First-principles data

r2SCAN predicts that BaFe8As4 in I4/m, tetragonal has an elastic constant (C16) of 15.9 GPa.